Simulation summary

compound & theory & remark & formation energy [eV] \\
\hline
threefold-coordinated oxygen vacancy adjacent to Sr in HfO$_2$ at Δμ(O) = −2 eV & r²SCAN (Freysoldt) & Fermi level 2 eV below the conduction edge & 2.82 \\